crystal & case & functional & remark & Cu-Se distance for Cu with 6 neighbors [angstrom] & Ga-Se distance for Ga with 6 neighbors [angstrom] \\
\hline
monolayer CuGaP$_{2}$Se$_{6}$ with a CuInP$_{2}$S$_{6}$-type structure & uniform polarization reversal at fixed lattice, at the transition state & r2SCAN+rVV10 & not checked against measurements & 2.68 & 2.63 \\